First-principles data

| crystal | symmetry | method | G [GPa] | modulus of elasticity in tension [GPa] |
|---|---|---|---|---|
| Li12BiFe4O3(HPO4)3(PO4)4(OH) | P1 | r²SCAN+U | 33 | 84 |
| hexagonal LuNi4B | P6/mmm, no. 191 | DFT (r2SCAN) | 87 | 224 |
| orthorhombic Nb3B3C | Cmcm, no. 63 | DFT (r2SCAN) | 202 | 490 |
| orthorhombic Ca12Ag5In | Immm, no. 71 | DFT (r2SCAN) | 15 | 38 |